Calculations on Ni₂Zr₂GeSb [I-42d] with r²SCAN yield a mean atomic volume of 17.9 Å^3/atom.

Calculations on the (100) surface of Nb3Al2 [P4/mbm] (10.4 Å film) with r²SCAN yield a work function φ of 4.19 eV.

With vdW-DF-cx, we obtain for a (010) slab of Pt₄Ca₃Si₂ [C2/m] (8.5 Å film) a work function φ of 3.74 eV.

With HSE, we obtain for the Al_B defect in ScLi₃B₂O₆ [P2₁/c] (1 in 8) a length of lattice vector a of 4.818 angstrom, a b-axis lattice constant of 5.917 angstrom, a length of lattice vector c of 9.470 angstrom, a mean dopant-site bond length (CN = 3) of 1.713 angstrom and a change in cell volume per atom of 1.967 %.

With GGA-PBEsol, we obtain for a (010) slab of Pd₄PtMg [Cmmm] (5.8 Å film) a γ_surf of 1.84 J/m2.

Calculations on A15 IrV₃ [Pm-3n] with WC yield a DOS within ~0.4 eV of EF of 0.852 states/eV per atom.

Calculations on the Ni_Zn defect in Ga₂ZnIr₃ [P4/mmm] (1 in 4) with r²SCAN yield a substitution energy E_sub of 0.92 eV.

With r2SCAN+rVV10, we obtain for CrBO₄ [I-4] a computed bandgap energy of 0.43 eV.

With MACE-MPA-0+D3(BJ) (machine-learned potential), we obtain for ordered SrZn₀.₅Hg₀.₅O₂ [P2/m] a mean atomic volume of 19.8 Å^3/atom.

With HSE, we obtain for Sn₂NiPd₉ [P4/mmm] (remark: not the ground state; doubtful: it includes the strain energy of another functional's geometry) a formation energy of -0.40 eV per atom.

Calculations on Zn₇Pt₄Ca₃ [P-1] with GGA-PBEsol yield a DOS within ~0.4 eV of EF of 0.384 states/eV per atom.

With r²SCAN, we obtain for the Ta_Nb defect in Nb₂Ba₃O₇ [I4/mmm] (1 in 4) a length of lattice vector a of 4.094 angstrom, a length of lattice vector c of 21.64 angstrom, a mean dopant-site bond length (CN = 6) of 2.026 angstrom and a change in cell volume per atom of -0.009 %.